ZnInGaTe2Se2 (C2), holes
functional: r2SCAN + SOC
Seebeck coefficient α for a doping density of 1e+18/cm³ at 900 K: 616 μV/K
Seebeck coefficient α for a doping density of 1e+19/cm³ at 900 K: 421 μV/K
Seebeck coefficient α for a doping density of 1e+20/cm³ at 900 K: 243 μV/K
Seebeck coefficient α for a doping density of 1e+21/cm³ at 900 K: 120 μV/K

AgAsSeO6 (P312), holes
functional: HSE06 + SOC
Seebeck coefficient α for a doping density of 1e+18/cm³ at 900 K: 844 μV/K
Seebeck coefficient α for a doping density of 1e+19/cm³ at 900 K: 645 μV/K
Seebeck coefficient α for a doping density of 1e+20/cm³ at 900 K: 447 μV/K
Seebeck coefficient α for a doping density of 1e+21/cm³ at 900 K: 249 μV/K

Ca2Nb2O7 (C2/m), electrons
functional: HSE06 + SOC
Seebeck coefficient α for a doping density of 1e+18/cm³ at 900 K: -809 μV/K
Seebeck coefficient α for a doping density of 1e+19/cm³ at 900 K: -611 μV/K
Seebeck coefficient α for a doping density of 1e+20/cm³ at 900 K: -412 μV/K
Seebeck coefficient α for a doping density of 1e+21/cm³ at 900 K: -212 μV/K

tetragonal perovskite SrSnO<sub>3</sub>, conduction-band electrons
functional: HSE06 + SOC
Seebeck coefficient α for a doping density of 1e+18/cm³ at 900 K: -480 μV/K
Seebeck coefficient α for a doping density of 1e+19/cm³ at 900 K: -285 μV/K
Seebeck coefficient α for a doping density of 1e+20/cm³ at 900 K: -115 μV/K

K<sub>2</sub>C<sub>2</sub>O<sub>4</sub>·H<sub>2</sub>O (C2/c), hole transport
functional: HSE06 + SOC
remark: The holes are so heavy that they may hop rather than move in bands, which the calculation assumes
Seebeck coefficient α for a doping density of 1e+18/cm³ at 900 K: 867 μV/K
Seebeck coefficient α for a doping density of 1e+19/cm³ at 900 K: 669 μV/K
Seebeck coefficient α for a doping density of 1e+20/cm³ at 900 K: 470 μV/K
Seebeck coefficient α for a doping density of 1e+21/cm³ at 900 K: 272 μV/K

BaZnSn2F8 (P-1), electrons
functional: r2SCAN + SOC
Seebeck coefficient α for a doping density of 1e+18/cm³ at 900 K: -755 μV/K
Seebeck coefficient α for a doping density of 1e+19/cm³ at 900 K: -557 μV/K
Seebeck coefficient α for a doping density of 1e+20/cm³ at 900 K: -361 μV/K
Seebeck coefficient α for a doping density of 1e+21/cm³ at 900 K: -178 μV/K

OsPS (P2<sub>1</sub>/c), hole transport
functional: HSE06 + SOC
Seebeck coefficient α for a doping density of 1e+18/cm³ at 900 K: 794 μV/K
Seebeck coefficient α for a doping density of 1e+19/cm³ at 900 K: 597 μV/K
Seebeck coefficient α for a doping density of 1e+20/cm³ at 900 K: 399 μV/K
Seebeck coefficient α for a doping density of 1e+21/cm³ at 900 K: 203 μV/K

Ti<sub>2</sub>Sn<sub>3</sub>O<sub>10</sub> (Cmm2), hole transport
functional: HSE06 + SOC
Seebeck coefficient α for a doping density of 1e+18/cm³ at 900 K: 695 μV/K
Seebeck coefficient α for a doping density of 1e+19/cm³ at 900 K: 497 μV/K
Seebeck coefficient α for a doping density of 1e+20/cm³ at 900 K: 301 μV/K
Seebeck coefficient α for a doping density of 1e+21/cm³ at 900 K: 128 μV/K

La<sub>2</sub>ZnO<sub>4</sub> (Pnma), hole transport
functional: HSE06 + SOC
Seebeck coefficient α for a doping density of 1e+18/cm³ at 900 K: 822 μV/K
Seebeck coefficient α for a doping density of 1e+19/cm³ at 900 K: 624 μV/K
Seebeck coefficient α for a doping density of 1e+20/cm³ at 900 K: 426 μV/K
Seebeck coefficient α for a doping density of 1e+21/cm³ at 900 K: 230 μV/K

1T-HfS<sub>2</sub> (P-3m1), hole transport
functional: HSE06 + SOC
Seebeck coefficient α for a doping density of 1e+18/cm³ at 900 K: 702 μV/K
Seebeck coefficient α for a doping density of 1e+19/cm³ at 900 K: 504 μV/K
Seebeck coefficient α for a doping density of 1e+20/cm³ at 900 K: 308 μV/K
Seebeck coefficient α for a doping density of 1e+21/cm³ at 900 K: 133 μV/K

InSbSe2 (R-3m), electrons
functional: HSE06 + SOC
Seebeck coefficient α for a doping density of 1e+18/cm³ at 900 K: 28 μV/K
Seebeck coefficient α for a doping density of 1e+19/cm³ at 900 K: 21 μV/K
Seebeck coefficient α for a doping density of 1e+20/cm³ at 900 K: -44 μV/K
Seebeck coefficient α for a doping density of 1e+21/cm³ at 900 K: -87 μV/K

Bi<sub>2</sub>GeSe<sub>4</sub> (R3m), hole transport
functional: r2SCAN + SOC
remark: The undoped crystal's own electrons and holes change the coefficient by 10 μV/K or more up to 10¹⁹ per cm³ at 300 K, up to 10²⁰ at 600 K and up to 10²⁰ at 900 K, and the second set's often at heavier doping and lower temperature too. Those values, of which some even have their sign reversed, hang on the overlap, and on giving electrons and holes the same relaxation time. r2SCAN can close a real gap. HSE06 gives these bands a gap of 0.03 eV
Seebeck coefficient α for a doping density of 1e+18/cm³ at 900 K: -6 μV/K
Seebeck coefficient α for a doping density of 1e+19/cm³ at 900 K: 0 μV/K
Seebeck coefficient α for a doping density of 1e+20/cm³ at 900 K: 55 μV/K
Seebeck coefficient α for a doping density of 1e+21/cm³ at 900 K: 74 μV/K

ZnGeF<sub>6</sub> (R-3), hole transport
functional: HSE06 + SOC
remark: The holes are so heavy that they may hop rather than move in bands, which the calculation assumes
Seebeck coefficient α for a doping density of 1e+18/cm³ at 900 K: 919 μV/K
Seebeck coefficient α for a doping density of 1e+19/cm³ at 900 K: 721 μV/K
Seebeck coefficient α for a doping density of 1e+20/cm³ at 900 K: 522 μV/K
Seebeck coefficient α for a doping density of 1e+21/cm³ at 900 K: 323 μV/K

β-HfNI, hole transport
functional: HSE06 + SOC
Seebeck coefficient α for a doping density of 1e+18/cm³ at 900 K: 583 μV/K
Seebeck coefficient α for a doping density of 1e+19/cm³ at 900 K: 387 μV/K
Seebeck coefficient α for a doping density of 1e+20/cm³ at 900 K: 200 μV/K
Seebeck coefficient α for a doping density of 1e+21/cm³ at 900 K: 60 μV/K

PdSe<sub>6</sub>Br<sub>2</sub> (P-1), conduction-band electrons
functional: r2SCAN + SOC
remark: The undoped crystal's own electrons and holes change the coefficient by 10 μV/K or more up to 10¹⁹ per cm³ at 900 K, and the second set's often at heavier doping and lower temperature too. Those values hang on the gap, and on giving electrons and holes the same relaxation time. r2SCAN usually makes a gap too narrow. HSE06 gives these bands a gap of 1.60 eV
Seebeck coefficient α for a doping density of 1e+18/cm³ at 900 K: -342 μV/K
Seebeck coefficient α for a doping density of 1e+19/cm³ at 900 K: -529 μV/K
Seebeck coefficient α for a doping density of 1e+20/cm³ at 900 K: -350 μV/K
Seebeck coefficient α for a doping density of 1e+21/cm³ at 900 K: -149 μV/K

KLiSO4 (P31c), electrons
functional: r2SCAN + SOC
Seebeck coefficient α for a doping density of 1e+18/cm³ at 900 K: -572 μV/K
Seebeck coefficient α for a doping density of 1e+19/cm³ at 900 K: -375 μV/K
Seebeck coefficient α for a doping density of 1e+20/cm³ at 900 K: -187 μV/K

BaNpO4(OH)·H2O (P-1), holes
functional: r2SCAN + SOC
remark: The undoped crystal's own electrons and holes change the coefficient by 10 μV/K or more up to 10¹⁸ per cm³ at 900 K, and the second set's often at heavier doping and lower temperature too. Those values hang on the gap, and on giving electrons and holes the same relaxation time. r2SCAN usually makes a gap too narrow. HSE06 gives these bands a gap of 3.18 eV; The holes are so heavy that they may hop rather than move in bands, which the calculation assumes
Seebeck coefficient α for a doping density of 1e+18/cm³ at 900 K: 744 μV/K
Seebeck coefficient α for a doping density of 1e+19/cm³ at 900 K: 570 μV/K
Seebeck coefficient α for a doping density of 1e+20/cm³ at 900 K: 372 μV/K
Seebeck coefficient α for a doping density of 1e+21/cm³ at 900 K: 172 μV/K

RuBr<sub>3</sub> (Pmmn), hole transport
functional: r2SCAN + SOC
remark: The undoped crystal's own electrons and holes change the coefficient by 10 μV/K or more up to 10²⁰ per cm³ at 300 K, up to 10²¹ at 600 K and up to 10²¹ at 900 K, and the second set's often at heavier doping and lower temperature too. Those values, of which some even have their sign reversed, hang on the gap, and on giving electrons and holes the same relaxation time. r2SCAN usually makes a gap too narrow. HSE06 gives these bands a gap of 1.11 eV; The holes are so heavy that they may hop rather than move in bands, which the calculation assumes
Seebeck coefficient α for a doping density of 1e+18/cm³ at 900 K: -93 μV/K
Seebeck coefficient α for a doping density of 1e+19/cm³ at 900 K: -92 μV/K
Seebeck coefficient α for a doping density of 1e+20/cm³ at 900 K: -83 μV/K
Seebeck coefficient α for a doping density of 1e+21/cm³ at 900 K: 31 μV/K

In<sub>4</sub>GeS<sub>4</sub> (Pa-3), hole transport
functional: HSE06
Seebeck coefficient α for a doping density of 1e+18/cm³ at 900 K: 716 μV/K
Seebeck coefficient α for a doping density of 1e+19/cm³ at 900 K: 518 μV/K
Seebeck coefficient α for a doping density of 1e+20/cm³ at 900 K: 320 μV/K
Seebeck coefficient α for a doping density of 1e+21/cm³ at 900 K: 126 μV/K

CuHg2AlSe4 (I-4), holes
functional: HSE06 + SOC
Seebeck coefficient α for a doping density of 1e+18/cm³ at 900 K: 509 μV/K
Seebeck coefficient α for a doping density of 1e+19/cm³ at 900 K: 505 μV/K
Seebeck coefficient α for a doping density of 1e+20/cm³ at 900 K: 314 μV/K
Seebeck coefficient α for a doping density of 1e+21/cm³ at 900 K: 150 μV/K

Ca4Bi6O13 (Amm2), holes
functional: r2SCAN + SOC
Seebeck coefficient α for a doping density of 1e+18/cm³ at 900 K: 759 μV/K
Seebeck coefficient α for a doping density of 1e+19/cm³ at 900 K: 561 μV/K
Seebeck coefficient α for a doping density of 1e+20/cm³ at 900 K: 364 μV/K
Seebeck coefficient α for a doping density of 1e+21/cm³ at 900 K: 178 μV/K

Al<sub>2</sub>SnS<sub>4</sub> (Cccm), hole transport
functional: HSE06 + SOC
Seebeck coefficient α for a doping density of 1e+18/cm³ at 900 K: 621 μV/K
Seebeck coefficient α for a doping density of 1e+19/cm³ at 900 K: 425 μV/K
Seebeck coefficient α for a doping density of 1e+20/cm³ at 900 K: 244 μV/K
Seebeck coefficient α for a doping density of 1e+21/cm³ at 900 K: 92 μV/K

KAlMo<sub>2</sub>O<sub>8</sub> (P-3m1), conduction-band electrons
functional: r2SCAN + SOC
remark: The electrons are so heavy that they may hop rather than move in bands, which the calculation assumes
Seebeck coefficient α for a doping density of 1e+18/cm³ at 900 K: -868 μV/K
Seebeck coefficient α for a doping density of 1e+19/cm³ at 900 K: -669 μV/K
Seebeck coefficient α for a doping density of 1e+20/cm³ at 900 K: -470 μV/K
Seebeck coefficient α for a doping density of 1e+21/cm³ at 900 K: -270 μV/K

Na4MgSi2Se6 (C2), electrons
functional: r2SCAN + SOC
Seebeck coefficient α for a doping density of 1e+18/cm³ at 900 K: -712 μV/K
Seebeck coefficient α for a doping density of 1e+19/cm³ at 900 K: -514 μV/K
Seebeck coefficient α for a doping density of 1e+20/cm³ at 900 K: -318 μV/K
Seebeck coefficient α for a doping density of 1e+21/cm³ at 900 K: -134 μV/K